With LAK + Boltzmann transport with a constant mean free path, we obtain for Zr₅Sb₃Se (P6₃/mcm) (r2SCAN structure) (remark: not checked against measurements) a relative resistivity change in a transverse magnetic field (orbital effect, averaged over three axes, B times mean free path of 100 T nm) of 5.0 %, a relative resistivity change in a transverse magnetic field (orbital effect, averaged over three axes, B times mean free path of 1000 T nm) of 93 %, a three-axis-averaged longitudinal orbital magnetoresistance at Bλ = 100 T·nm of 2.7 % and a three-axis-averaged longitudinal orbital magnetoresistance at Bλ = 1000 T·nm of 33 %.
Calculations on Hf₂Ga (I4/mcm) (r2SCAN structure) with r²SCAN + spin-orbit coupling + Boltzmann transport with a constant mean free path (remark: not checked against measurements) yield a relative resistivity change in a transverse magnetic field (orbital effect, averaged over three axes, B times mean free path of 100 T nm) of 1.9 %, a relative resistivity change in a transverse magnetic field (orbital effect, averaged over three axes, B times mean free path of 1000 T nm) of 38 %, a three-axis-averaged longitudinal orbital magnetoresistance at Bλ = 100 T·nm of 0.88 % and a three-axis-averaged longitudinal orbital magnetoresistance at Bλ = 1000 T·nm of 17 %.
With r²SCAN + Boltzmann transport with a constant mean free path, we obtain for W₂B (ditungsten boride) (I4/mcm) (r2SCAN structure) (remark: not checked against measurements; the lattice has imaginary phonons at 295 K in one or more functionals) a relative resistivity change in a transverse magnetic field (orbital effect, averaged over three axes, B times mean free path of 100 T nm) of 1.9 %, a relative resistivity change in a transverse magnetic field (orbital effect, averaged over three axes, B times mean free path of 1000 T nm) of 39 %, a three-axis-averaged longitudinal orbital magnetoresistance at Bλ = 100 T·nm of 0.68 % and a three-axis-averaged longitudinal orbital magnetoresistance at Bλ = 1000 T·nm of 13 %.
With r²SCAN + spin-orbit coupling + Boltzmann transport with a constant mean free path, we obtain for YPdPb (P-62m) (r2SCAN structure) (remark: not checked against measurements) a relative resistivity change in a transverse magnetic field (orbital effect, averaged over three axes, B times mean free path of 100 T nm) of 0.84 %, a relative resistivity change in a transverse magnetic field (orbital effect, averaged over three axes, B times mean free path of 1000 T nm) of 38 %, a three-axis-averaged longitudinal orbital magnetoresistance at Bλ = 100 T·nm of 0.32 % and a three-axis-averaged longitudinal orbital magnetoresistance at Bλ = 1000 T·nm of 15 %.
Calculations on YPdGe (Imm2) (r2SCAN structure, axes a < c < b) with r²SCAN + Boltzmann transport with a constant mean free path (remark: not checked against measurements) yield a relative resistivity change in a transverse magnetic field (orbital effect, averaged over three axes, B times mean free path of 100 T nm) of 3.7 %, a relative resistivity change in a transverse magnetic field (orbital effect, averaged over three axes, B times mean free path of 1000 T nm) of 93 %, a three-axis-averaged longitudinal orbital magnetoresistance at Bλ = 100 T·nm of 1.3 % and a three-axis-averaged longitudinal orbital magnetoresistance at Bλ = 1000 T·nm of 21 %.
Calculations on LaNiC₂ (lanthanum nickel carbide) (Amm2) (r2SCAN structure, axes a < b < c) with r²SCAN + spin-orbit coupling + Boltzmann transport with a constant mean free path (remark: not checked against measurements) yield a relative resistivity change in a transverse magnetic field (orbital effect, averaged over three axes, B times mean free path of 100 T nm) of 0.40 %, a relative resistivity change in a transverse magnetic field (orbital effect, averaged over three axes, B times mean free path of 1000 T nm) of 23 %, a three-axis-averaged longitudinal orbital magnetoresistance at Bλ = 100 T·nm of 0.26 % and a three-axis-averaged longitudinal orbital magnetoresistance at Bλ = 1000 T·nm of 14 %.
Calculations on V₃B₄ (Immm) (r2SCAN structure, axes a < b < c) with LAK + Boltzmann transport with a constant mean free path (remark: not checked against measurements) yield a relative resistivity change in a transverse magnetic field (orbital effect, averaged over three axes, B times mean free path of 100 T nm) of 1.3 %, a relative resistivity change in a transverse magnetic field (orbital effect, averaged over three axes, B times mean free path of 1000 T nm) of 35 %, a three-axis-averaged longitudinal orbital magnetoresistance at Bλ = 100 T·nm of 0.76 % and a three-axis-averaged longitudinal orbital magnetoresistance at Bλ = 1000 T·nm of 17 %.
Calculations on Pd₃S (Cmcm) (r2SCAN structure, axes b < c < a) with LAK + Boltzmann transport with a constant mean free path (remark: not checked against measurements) yield a relative resistivity change in a transverse magnetic field (orbital effect, averaged over three axes, B times mean free path of 100 T nm) of 4.3 %, a relative resistivity change in a transverse magnetic field (orbital effect, averaged over three axes, B times mean free path of 1000 T nm) of 71 %, a three-axis-averaged longitudinal orbital magnetoresistance at Bλ = 100 T·nm of 2.0 % and a three-axis-averaged longitudinal orbital magnetoresistance at Bλ = 1000 T·nm of 30 %.
Calculations on YZn₁₂ (I4/mmm) (r2SCAN structure) with HSE06 + Boltzmann transport with a constant mean free path (remark: not checked against measurements) yield a relative resistivity change in a transverse magnetic field (orbital effect, averaged over three axes, B times mean free path of 100 T nm) of 3.0 %, a relative resistivity change in a transverse magnetic field (orbital effect, averaged over three axes, B times mean free path of 1000 T nm) of 73 %, a three-axis-averaged longitudinal orbital magnetoresistance at Bλ = 100 T·nm of 1.9 % and a three-axis-averaged longitudinal orbital magnetoresistance at Bλ = 1000 T·nm of 31 %.
Calculations on La₃HfBi₅ (P6₃/mcm) (r2SCAN structure) with PBEsol + Boltzmann transport with a constant mean free path (remark: not checked against measurements; without dispersion, so weakly bound layers or chains may lie too far apart) yield a relative resistivity change in a transverse magnetic field (orbital effect, averaged over three axes, B times mean free path of 100 T nm) of 3.6 %, a relative resistivity change in a transverse magnetic field (orbital effect, averaged over three axes, B times mean free path of 1000 T nm) of 48 %, a three-axis-averaged longitudinal orbital magnetoresistance at Bλ = 100 T·nm of 2.5 % and a three-axis-averaged longitudinal orbital magnetoresistance at Bλ = 1000 T·nm of 25 %.
With HSE06 + Boltzmann transport with a constant mean free path, we obtain for YMgIn (P-62m) (r2SCAN structure) (remark: not checked against measurements) a relative resistivity change in a transverse magnetic field (orbital effect, averaged over three axes, B times mean free path of 100 T nm) of 1.7 %, a relative resistivity change in a transverse magnetic field (orbital effect, averaged over three axes, B times mean free path of 1000 T nm) of 94 %, a three-axis-averaged longitudinal orbital magnetoresistance at Bλ = 100 T·nm of 0.39 % and a three-axis-averaged longitudinal orbital magnetoresistance at Bλ = 1000 T·nm of 10 %.
Calculations on LaRhZn (Pnma) (r2SCAN structure, axes b < a < c) with LAK + Boltzmann transport with a constant mean free path (remark: not checked against measurements) yield a relative resistivity change in a transverse magnetic field (orbital effect, averaged over three axes, B times mean free path of 100 T nm) of 2.9 %, a relative resistivity change in a transverse magnetic field (orbital effect, averaged over three axes, B times mean free path of 1000 T nm) of 57 %, a three-axis-averaged longitudinal orbital magnetoresistance at Bλ = 100 T·nm of 1.3 % and a three-axis-averaged longitudinal orbital magnetoresistance at Bλ = 1000 T·nm of 26 %.
With HSE06 + Boltzmann transport with a constant mean free path, we obtain for AuTlSb (Pna21) (r2SCAN structure, axes c < a < b) (remark: not checked against measurements; without dispersion, so weakly bound layers or chains may lie too far apart) a relative resistivity change in a transverse magnetic field (orbital effect, averaged over three axes, B times mean free path of 100 T nm) of 4.3 %, a relative resistivity change in a transverse magnetic field (orbital effect, averaged over three axes, B times mean free path of 1000 T nm) of 130 %, a three-axis-averaged longitudinal orbital magnetoresistance at Bλ = 100 T·nm of 1.5 % and a three-axis-averaged longitudinal orbital magnetoresistance at Bλ = 1000 T·nm of 13 %.
Calculations on B2 ScRu (Pm-3m) (r2SCAN structure) with r²SCAN + Boltzmann transport with a constant mean free path (remark: not checked against measurements) yield a relative resistivity change in a transverse magnetic field (orbital effect, averaged over three axes, B times mean free path of 100 T nm) of 0.81 %, a relative resistivity change in a transverse magnetic field (orbital effect, averaged over three axes, B times mean free path of 1000 T nm) of 21 %, a three-axis-averaged longitudinal orbital magnetoresistance at Bλ = 100 T·nm of 0.17 % and a three-axis-averaged longitudinal orbital magnetoresistance at Bλ = 1000 T·nm of 5.5 %.
With LAK + Boltzmann transport with a constant mean free path, we obtain for YRhIn (P-62m) (r2SCAN structure) (remark: not checked against measurements) a relative resistivity change in a transverse magnetic field (orbital effect, averaged over three axes, B times mean free path of 100 T nm) of 3.3 %, a relative resistivity change in a transverse magnetic field (orbital effect, averaged over three axes, B times mean free path of 1000 T nm) of 55 %, a three-axis-averaged longitudinal orbital magnetoresistance at Bλ = 100 T·nm of 2.0 % and a three-axis-averaged longitudinal orbital magnetoresistance at Bλ = 1000 T·nm of 30 %.
Calculations on CaPdCd₂ (Pnma) (r2SCAN structure, axes c < a < b) with LAK + Boltzmann transport with a constant mean free path (remark: not checked against measurements) yield a relative resistivity change in a transverse magnetic field (orbital effect, averaged over three axes, B times mean free path of 100 T nm) of 4.7 %, a relative resistivity change in a transverse magnetic field (orbital effect, averaged over three axes, B times mean free path of 1000 T nm) of 87 %, a three-axis-averaged longitudinal orbital magnetoresistance at Bλ = 100 T·nm of 2.3 % and a three-axis-averaged longitudinal orbital magnetoresistance at Bλ = 1000 T·nm of 35 %.
With r²SCAN + Boltzmann transport with a constant mean free path, we obtain for NbReSi (P-62m) (r2SCAN structure) (remark: not checked against measurements) a relative resistivity change in a transverse magnetic field (orbital effect, averaged over three axes, B times mean free path of 100 T nm) of 2.0 %, a relative resistivity change in a transverse magnetic field (orbital effect, averaged over three axes, B times mean free path of 1000 T nm) of 51 %, a three-axis-averaged longitudinal orbital magnetoresistance at Bλ = 100 T·nm of 1.0 % and a three-axis-averaged longitudinal orbital magnetoresistance at Bλ = 1000 T·nm of 20 %.
Calculations on L12 TaIr3 (Pm-3m) (r2SCAN structure) with LAK + Boltzmann transport with a constant mean free path (remark: not checked against measurements) yield a relative resistivity change in a transverse magnetic field (orbital effect, averaged over three axes, B times mean free path of 100 T nm) of 0.28 %, a relative resistivity change in a transverse magnetic field (orbital effect, averaged over three axes, B times mean free path of 1000 T nm) of 22 %, a three-axis-averaged longitudinal orbital magnetoresistance at Bλ = 100 T·nm of 0.029 % and a three-axis-averaged longitudinal orbital magnetoresistance at Bλ = 1000 T·nm of 0.68 %.
Calculations on ZrTi2Ni9 (R-3m) (r2SCAN structure) with HSE06 + Boltzmann transport with a constant mean free path (remark: not checked against measurements) yield a relative resistivity change in a transverse magnetic field (orbital effect, averaged over three axes, B times mean free path of 100 T nm) of 0.97 %, a relative resistivity change in a transverse magnetic field (orbital effect, averaged over three axes, B times mean free path of 1000 T nm) of 39 %, a three-axis-averaged longitudinal orbital magnetoresistance at Bλ = 100 T·nm of 0.32 % and a three-axis-averaged longitudinal orbital magnetoresistance at Bλ = 1000 T·nm of 11 %.
With r²SCAN + spin-orbit coupling + Boltzmann transport with a constant mean free path, we obtain for LaOs₄B₄ (P4₂/n) (r2SCAN structure) (remark: not checked against measurements) a relative resistivity change in a transverse magnetic field (orbital effect, averaged over three axes, B times mean free path of 100 T nm) of 1.8 %, a relative resistivity change in a transverse magnetic field (orbital effect, averaged over three axes, B times mean free path of 1000 T nm) of 57 %, a three-axis-averaged longitudinal orbital magnetoresistance at Bλ = 100 T·nm of 0.87 % and a three-axis-averaged longitudinal orbital magnetoresistance at Bλ = 1000 T·nm of 21 %.
Calculations on ZrIrSn (P-62c) (r2SCAN structure) with PBEsol + Boltzmann transport with a constant mean free path (remark: not checked against measurements) yield a relative resistivity change in a transverse magnetic field (orbital effect, averaged over three axes, B times mean free path of 100 T nm) of 1.3 %, a relative resistivity change in a transverse magnetic field (orbital effect, averaged over three axes, B times mean free path of 1000 T nm) of 53 %, a three-axis-averaged longitudinal orbital magnetoresistance at Bλ = 100 T·nm of 0.57 % and a three-axis-averaged longitudinal orbital magnetoresistance at Bλ = 1000 T·nm of 21 %.
With PBEsol + Boltzmann transport with a constant mean free path, we obtain for Mo₂GaC MAX phase (P6₃/mmc) (r2SCAN structure) (remark: not checked against measurements) a relative resistivity change in a transverse magnetic field (orbital effect, averaged over three axes, B times mean free path of 100 T nm) of 0.67 %, a relative resistivity change in a transverse magnetic field (orbital effect, averaged over three axes, B times mean free path of 1000 T nm) of 23 %, a three-axis-averaged longitudinal orbital magnetoresistance at Bλ = 100 T·nm of 0.23 % and a three-axis-averaged longitudinal orbital magnetoresistance at Bλ = 1000 T·nm of 5.4 %.
With r²SCAN + spin-orbit coupling + Boltzmann transport with a constant mean free path, we obtain for Sc₃Cu₄Ge₄ (Immm) (r2SCAN structure, axes a < b < c) (remark: not checked against measurements) a relative resistivity change in a transverse magnetic field (orbital effect, averaged over three axes, B times mean free path of 100 T nm) of 1.2 %, a relative resistivity change in a transverse magnetic field (orbital effect, averaged over three axes, B times mean free path of 1000 T nm) of 33 %, a three-axis-averaged longitudinal orbital magnetoresistance at Bλ = 100 T·nm of 0.44 % and a three-axis-averaged longitudinal orbital magnetoresistance at Bλ = 1000 T·nm of 7.6 %.
Calculations on L12 Al₃Lu (r2SCAN structure) with PBEsol + Boltzmann transport with a constant mean free path (remark: not checked against measurements) yield a relative resistivity change in a transverse magnetic field (orbital effect, averaged over three axes, B times mean free path of 100 T nm) of 1.3 %, a relative resistivity change in a transverse magnetic field (orbital effect, averaged over three axes, B times mean free path of 1000 T nm) of 26 %, a three-axis-averaged longitudinal orbital magnetoresistance at Bλ = 100 T·nm of 0.77 % and a three-axis-averaged longitudinal orbital magnetoresistance at Bλ = 1000 T·nm of 15 %.